First-principles data

* Ti$_{4}$Si$_{3}$Ge (space group Pmmm), +2% equibiaxial strain in (010), other strain components zero: GGA-PBEsol average nearest-neighbor distance ⟨d$_{NN}$⟩ 2.668 Å, shortest Si–neighbor distance in the first coordination shell 2.649 Å, maximum first-shell Si–neighbour separation r$_{max}$ 2.890 Å
* Cu$_{5}$In$_{3}$O$_{4}$ (space group Cm), pressurized to 7.5 GPa: GGA-PBE V/N 15.0 Å³ per atom